First-principles data

r2SCAN meta-GGA predicts that InAl5As6 (space group C222, no. 21) has a volume of 23.7 Å³ per atom. evGW0@PBEsol predicts that NaBiHf2O6 (space group Imm2, no. 44) (uniaxial strain ε = +1% along [001]) has a calculated band gap of 4.42 eV. r2SCAN meta-GGA predicts that Ti3TaC2As2 (space group P3m1, no. 156) has an E_f of -0.99 eV per atom. r2SCAN meta-GGA gives GeSi2C2Sn (space group I-4m2, no. 119) a frequency of the lowest Γ-point optical mode (negative values denote imaginary frequencies) of 128.3 cm⁻¹.